We ran transition-state theory on ωB97M-V//r2SCAN+rVV10 on the reaction O-[C4H12NSi]* + Ta(NMe2)5 → O-Ta(NMe2)4* + [C4H12NSi]NMe2 (Ta(NMe2)5 = pentakis(dimethylamido)tantalum) at a full inhibitor layer of bis(dimethylamino)dimethylsilane (bound by SiMe2(NMe2)2 + H* → SiC4H12N* + C2H7N; 0.7 per nm²) on SiOCH, modeled as methylated amorphous SiO2 with 2.8 Si-CH3 and 1.4 OH per nm² (1.45 nm² surface unit cell, gas-phase pressure of 10 Pa) (remark: not checked against measurements; a higher saddle may lie on the way; from a constrained structure, not a true saddle; one patch of a glass that a learned potential made; the slab may have a lower form; with estimated vibrations) and found that its log10 of the net rate per site in s⁻¹, ignoring competing reactions (150 °C) is -28.5, its log10 of the net rate per site in s⁻¹, ignoring competing reactions (250 °C) is -23.5 and its log10 of the net rate per site in s⁻¹, ignoring competing reactions (350 °C) is -20.0.